First-principles data

pristine (100) surface of TiN, tricarbonyl(2,3-dimethylbutadiene)ruthenium adsorbed on a full inhibitor layer of pyridine (bound by pyridine → C5H4N* + ½ H2; 4.5 per nm²), surface cell area 1.78 nm², p = 10 Pa by transition-state theory on optB88-vdW//r2SCAN+rVV10 (remark: not checked against measurements; its electronic state is in doubt; with estimated vibrations) -> log₁₀ of the equilibrium fractional surface coverage of the undissociated molecule at 250 °C, reactions excluded -9.0
a-SiO₂ (4.1 OH/nm²), MoO2Br2 adsorbed, surface cell area 1.45 nm², p = 10 Pa by transition-state theory on ωB97M-V//r2SCAN+rVV10 (remark: not checked against measurements; one patch of a glass that a learned potential made; the slab has a lower form) -> log₁₀ of the equilibrium fractional surface coverage of the undissociated molecule at 250 °C, reactions excluded -6.4
a-HfO₂ (6.7 OH/nm²), HfCl4 adsorbed on a full inhibitor layer of 2,2,6,6-tetramethyl-3,5-heptanedione (enol) (bound by Hthd + OH* → C11H19O2* + H2O; 1.7 per nm²), surface cell area 1.19 nm², p = 10 Pa by transition-state theory on ωB97M-V//r2SCAN+rVV10 (remark: not checked against measurements; one patch of a glass that a learned potential made; with estimated vibrations) -> log₁₀ of the equilibrium fractional surface coverage of the undissociated molecule at 250 °C, reactions excluded -8.2
bare Ru(0001), (cyclopentadienyl)tris(dimethylamido)hafnium adsorbed on a full inhibitor layer of butanal (bound by butanal → C4H7O* + ½ H2; 3.8 per nm²), less one molecule per cell,, 1.57 nm² cell, gas at 10 Pa by transition-state theory on r2SCAN+rVV10 (remark: not checked against measurements; the inhibitors move aside, over an unknown barrier; with estimated vibrations) -> log₁₀ of the equilibrium fractional surface coverage of the undissociated molecule at 250 °C, reactions excluded -6.9
a-TiO₂ (4.1 OH/nm²), bis(ethylcyclopentadienyl)ruthenium adsorbed on a full inhibitor layer of pyridine (bound by pyridine + H* → C5H6N*; 1.4 per nm²), less one molecule per cell,, surface cell area 1.46 nm², p = 10 Pa by transition-state theory on HSE06-D3(BJ)//r2SCAN+rVV10 (remark: not checked against measurements; one patch of a glass that a learned potential made; with estimated vibrations) -> log₁₀ of the equilibrium fractional surface coverage of the undissociated molecule at 250 °C, reactions excluded -4.3
clean (0001) facet of Co, tetrakis(dimethylamido)hafnium adsorbed on a full inhibitor layer of butanethiol (bound by BuSH → C4H9S* + ½ H2; 6.1 per nm²), surface cell area 1.47 nm², p = 10 Pa by transition-state theory on optB88-vdW//r2SCAN+rVV10 (remark: not checked against measurements; with estimated vibrations) -> log₁₀ of the equilibrium fractional surface coverage of the undissociated molecule at 250 °C, reactions excluded -9.4
amorphous Al2O3 with 7.2 OH per nm², MoO2Cl2 adsorbed on a full inhibitor layer of phenol (bound by phenol + OH* → C6H5O* + H2O; 3.6 per nm²), 1.11 nm² cell, gas at 10 Pa by transition-state theory on r2SCAN+rVV10 (remark: not checked against measurements; one patch of a glass that a learned potential made; the slab has a lower form; with estimated vibrations) -> log₁₀ of the equilibrium fractional surface coverage of the undissociated molecule at 400 °C, reactions excluded -8.9
clean (110) facet of W, bis(cyclopentadienyl)dimethylhafnium adsorbed on a full inhibitor layer of acetylacetone (enol) (bound by Hacac → C5H7O2* + ½ H2; 2.7 per nm²), less one molecule per cell,, surface cell area 1.48 nm², p = 10 Pa by transition-state theory on rev-vdW-DF2//r2SCAN+rVV10 (remark: not checked against measurements; with estimated vibrations) -> log₁₀ of the equilibrium fractional surface coverage of the undissociated molecule at 250 °C, reactions excluded -0.1
β-Si₃N₄(0001) surface terminated with 6.0 OH nm⁻² and 6.0 NH nm⁻², bis(dimethylamino)dimethylsilane adsorbed, surface cell area 1.50 nm², p = 10 Pa by transition-state theory on r2SCAN+rVV10 (remark: not checked against measurements; the slab has a lower form) -> log₁₀ of the equilibrium fractional surface coverage of the undissociated molecule at 250 °C, reactions excluded -5.2
clean (110) facet of Mo, tetrakis(dimethylamido)hafnium adsorbed on a full inhibitor layer of trimethoxy(propyl)silane (bound by Si(nPr)(OMe)3 → SiC5H13O2* + CH2O* + ½ H2; 2.0 per nm²), surface cell area 1.54 nm², p = 10 Pa by transition-state theory on r2SCAN+rVV10 (remark: not checked against measurements; with estimated vibrations) -> log₁₀ of the equilibrium fractional surface coverage of the undissociated molecule at 250 °C, reactions excluded -8.5
Ge(100)-(2×1), with one H on each dimer atom, PH3 adsorbed, 1.28 nm² cell, gas at 10 Pa by transition-state theory on r2SCAN+rVV10 (remark: not checked against measurements) -> log₁₀ of the equilibrium fractional surface coverage of the undissociated molecule at 250 °C, reactions excluded -8.6
bare Cu(111), H2O adsorbed on a full inhibitor layer of methanesulfonic acid (bound by MeSO3H → CH3SO3* + ½ H2; 5.4 per nm²), 1.48 nm² cell, gas at 10 Pa by transition-state theory on r2SCAN+rVV10 (remark: this method missed its lab check on layers' densities and losses; includes a rearrangement of the surface) -> log₁₀ of the equilibrium fractional surface coverage of the undissociated molecule at 250 °C, reactions excluded -7.2